Simulation summary

BaFRhSb [P4/nmm, tetragonal], face: (0 0 1) by PET-OMat, on slabs that it relaxed and DFT didn't => ⟨γ⟩_Wulff (MLIP-only slab relaxation) 0.47 J/m2, surface area contribution of the main facet family to the equilibrium morphology (slabs optimised with an ML potential alone) 51 %, flatness of the equilibrium crystal shape from slabs relaxed only with a machine-learned interatomic potential 1.12, Wulff shape elongation (slabs relaxed with an MLIP only) 1, Wulff shape sphericity from slabs relaxed only with a machine-learned potential 0.90, fraction of the equilibrium crystal shape covered by {001} facets, from slabs relaxed only with a machine-learned potential 11 %